DFT results

Q: What does HSE06 hybrid DFT give for platinum interstitial migration in GaP (gallium(III) phosphide) (charge state 0)?
A: The migration barrier in all three dimensions is 0.76 eV.

Task: estimate the HSE06 on a learned potential's paths result for cadmium interstitial migration in Ga₄CdAs₄Se (R3m, No. 160) (ion charge: 2, path: the easiest).
Answer: migration barrier Em 0.41 eV

Q: What does r2SCAN meta-GGA give for palladium interstitial migration in hexagonal lanthanum(III) oxide (charge state 0)?
A: The ΔEm for migration in the (0 0 1) plane is 0.16 eV and the upper bound for the barrier height of long-range 3-D migration is 0.93 eV.

Q: What does HSE06 hybrid DFT give for Ta migration by the vacancy mechanism in HfO2 (polar orthorhombic, on Hf's site, paired with a vacancy of Hf, charge -3) (remark: this method missed its lab check)?
A: The E_mig for diffusion along [0 0 1] is 2.79 eV.